DFT results

crystal, symmetry, system, method, result
GaMgCl3, Pm-3m, gap: G0W0, "the Bethe-Salpeter equation (on r2SCAN's bands, from G0W0's gap)", "computed optical gap (first bright exciton, based on the G₀W₀ band gap) 5.81 eV"
Mg5CaP4, P-3m1, -, HSE06 hybrid DFT, V/N 20.4 Å³ per atom
Ag2Pd2Lu3La2, I4/mmm, element: La, "PBEsol, harmonic", single-axis r.m.s. vibration amplitude of lanthanum at 298 K calculated with the PBEsol functional 0.143 Å
BiKO2, C2/c, -, DD-RSH-CAM with spin-orbit coupling, computed DD-RSH-CAM Eg(min. direct) − Eg(fundamental) 0.00 eV